Q: What does r2SCAN meta-GGA give for Sc4CoPt2Pd in R-3m?
A: The DOS near E_F (about ±0.2 eV) is 0.571 states/eV per atom.

Task: estimate the DFT (PBEsol) result for CuTl₂Cl₂Br₂ in I4/mmm.
Answer: DOS near E_F (about ±0.2 eV) 0.470 states/eV per atom

Q: What does DFT (PBEsol) give for CoRu₃Nb₂ in R3̄m?
A: The DOS near E_F (about ±0.2 eV) is 1.219 states/eV per atom.

Q: What does DFT (PBEsol) give for a sheet of MoReS4?
A: The DOS near E_F (about ±0.2 eV) is 0.497 states/eV per atom.

Q: What does r2SCAN meta-GGA give for Zr₂Hf₃N₄ in C2/m ((001)-plane biaxial strain: +2.4%)?
A: The DOS near E_F (about ±0.2 eV) is 0.407 states/eV per atom, the total energy per atom referenced to zero strain is 19.24 meV per atom and the average of the two in-plane principal stresses (tension taken as positive) is 9.457 GPa.

Task: estimate the r2SCAN meta-GGA result for Ta₃ZrC₄ in C2/m ([100] axis strained uniaxially by +1.6%).
Answer: DOS near E_F (about ±0.2 eV) 0.285 states/eV per atom, total energy per atom referenced to zero strain 4.161 meV per atom and σ (uniaxial, tension positive) 7.445 GPa

Q: What does PBEsol+SOC give for AlNi₂V in Fm3̄m?
A: The DOS near E_F (about ±0.2 eV) is 0.969 states/eV per atom.

Q: What does r2SCAN+rVV10 give for VH₄ in C2/c (lattice parameters set to SnH₄ values)?
A: The DOS near E_F (about ±0.2 eV) is 0.993 states/eV per atom, the DOS spin polarization near E_F is 100 % and the maximum spin magnetic moment on a single atom is 1.106 μ_B.